[PBE0-D3(BJ)/SMD//B3LYP-D4] H3PO4-promoted aqueous hydrolysis of the Si-Si bond of Si(OH)3-SiH3 (Si cluster model), with 3 extra explicit water molecules and 1 M etchant, via an associative route (remark: this method missed its lab check; in ωB97M-V/SMD it lies below a neighboring minimum, so is no barrier from that side): first transition-state free energy referenced to the reactants at infinite separation (silicon–oxygen bond formation, 25 °C) = 69.5 kJ/mol
[ωB97M-V without VV10//ωB97X-D3(BJ)] gaseous AlH3(CO), name: carbonyltrihydridoaluminium (remark: not checked against measurements): mean static electronic polarizability volume α′ = 7.06 Å^3
[ωB97X-D3(BJ)] gaseous GeOI⁺, singlet, rearranged, cation of: iodooxogermanium: distance between the germanium and oxygen atoms = 1.744 Å, distance between the germanium and iodine atoms = 2.720 Å, angle between the Ge–I and Ge–O bonds = 48 °
[HISS] AlN, Vac(N) center, total spin moment of 0 μB in the +3 charge state and 1 μB in the +2 charge state (remark: such values missed their lab check): Franck–Condon relaxation energy in charge state +3 after a vertical transition from charge state +2 = 1.22 eV, dimensionless Huang–Rhys coupling constant S for the defect relaxing in charge state +3 from its charge +2 geometry = 29, effective mode energy in charge state +3, one-dimensional +3/+2 configuration coordinate = 38 meV, Franck–Condon relaxation energy in charge state +2 after a vertical transition from charge state +3 = 1.31 eV, dimensionless Huang–Rhys coupling constant S for the defect relaxing in charge state +2 from its charge +3 geometry = 29, effective mode energy in charge state +2, one-dimensional +3/+2 configuration coordinate = 41 meV
[PBEsol ΔSCF on HSE06 geometries] Si4O5N2 on Si(001), Si atom (bonded to 3 O at 1.62 to 1.68 Å and 1 N at 1.75 Å; 4.4 Å from the defect's centre; 2.8 Å into the amorphous Si4O5N2 from the interface) at interstitial H (charge +1; 4.9 Å into the amorphous Si4O5N2 from the interface) in a stack (remark: atoms' shifts narrowly missed their lab check; one small model of the interface; the frozen core made Si's shifts 12% too large in test molecules): Si 2p core-level shift relative to the same atom in the defect-free structure = 0.39 eV, initial-state contribution to the Si 2p core-level shift relative to the same atom without the defect = 0.39 eV, final-state (screening) contribution to the Si 2p binding energy shift relative to the same atom in the defect-free structure = 0.00 eV
[harmonic transition-state theory on optB88-vdW//rev-vdW-DF2] SiH3Cl* → SiH3* + Cl* on the Si-terminated CoSi2(111) surface (remark: the same calculation in rev-vdW-DF2 missed its lab check on barriers): 200 °C forward rate constant, log10(k/s⁻¹) = 3.3, 300 °C forward rate constant, log10(k/s⁻¹) = 4.8, 400 °C forward rate constant, log10(k/s⁻¹) = 5.8, lg(k_rev/s⁻¹) at 300 °C, site-normalised, unit coverages = 0.5, log10 of the reaction probability per gas-surface collision at 300 °C = -7.3
[PBEsol (partly with r²SCAN force constants) + T-matrix and Boltzmann transport] GaInO4Zn (space group #160), Pt(In) center, ordered approximant, net defect charge +1 e, 1×10²⁶ defects/m³, e-ph scattering omitted (remark: the same calculation in r2SCAN missed its lab check on dopants that give free carriers; the defect's scattering is probably a little low; the real, disordered material conducts heat much less well): average inverse relaxation time for phonon-defect scattering at 0.5 THz = 0.017 ns⁻¹, average inverse relaxation time for phonon-defect scattering at 1 THz = 0.24 ns⁻¹, average inverse relaxation time for phonon-defect scattering at 1.5 THz = 1.2 ns⁻¹, average inverse relaxation time for phonon-defect scattering at 2 THz = 4.7 ns⁻¹, average inverse relaxation time for phonon-defect scattering at 3 THz = 25 ns⁻¹, average inverse relaxation time for phonon-defect scattering at 4 THz = 39 ns⁻¹
[rev-vdW-DF2] clean W(110), ordered monolayer of the carboxylic acid C9H18O2 (R-COOH → RCOO* + ½ H2, R = octyl), areal density 3.54 nm⁻², 1-molecule supercell (remark: this kind of calculation missed its lab check; such tilts were far too large; a carboxylate has bent over, and binds through its carbon too): chain tilt angle from the surface normal = 53 °
[RPBE] B2 InPd (remark: not checked against measurements): product of bulk resistivity and electron mean free path, ρ₀λ, for constant mean free path = 9.15 ×10⁻¹⁶ Ω m²
[B3LYP-D4/C-PCM with no outer waters] [Ta(O2)2(OH)2(H2O)]− in water, distorted pentagonal bipyramidal, singlet, ligand bound by 4 O; ligand, in any protonation state: peroxide: O–H bond length for the most positively charged H = 0.971 Å, ZPVE = 158.7 kJ/mol, co-ordination number of the tantalum centre = 7
[r²SCAN+rVV10] 180° ferroelectric domain wall parallel to (100) in the polar orthorhombic (Pca2_1) phase of ZrO2, with the tetragonal pattern reversed and the polar layers in register, at +2% biaxial strain across the polar axis (remark: not checked against measurements): DW energy = 316.1 mJ/m², barrier for the whole domain wall to move one step, with oxygen crossing the cation plane = 16.3 mJ/m², field that removes the barrier for the whole wall to move at 0 K (with oxygen crossing the cation plane) = 1.7 MV/cm, polarisation change across the domain wall, with oxygen crossing the cation plane = 139.9 μC/cm2, expansion perpendicular to the domain wall = -12 pm
[PBE0-D3(BJ)//ωB97X-D3(BJ)] the gas-phase dissociative electron attachment e⁻ + CoCp(PH3) → Co(PH3) + Cp⁻ (remark: not checked against measurements; a ground state's spin is unsure): thermochemical reaction threshold ΔE(0 K) = 2.06 eV